First-principles data

transition-state theory on rev-vdW-DF2//r2SCAN+rVV10 run on amorphous HfO2 with 6.7 OH/nm², HfCl4 adsorbed on a full inhibitor layer of CF3C2H4SH (bound by CF3C2H4SH + OH* → C3H4SF3* + H2O; 3.3 per nm²), less one molecule per cell,, 10 Pa gas pressure, 1.19 nm² cell (remark: not checked against measurements; one patch of a glass that a learned potential made; with estimated vibrations) finished: log10 of the equilibrium fractional coverage by the intact molecule, ignoring reactions (250 °C) = -0.8